Task: estimate the GGA-PBEsol result for a Ge dopant on a P site (GeP) in ordered ZnSnP0.5As1.5 (space group C2) (1 in 4).
Answer: calculated gap between the highest occupied and lowest unoccupied levels 0.000 eV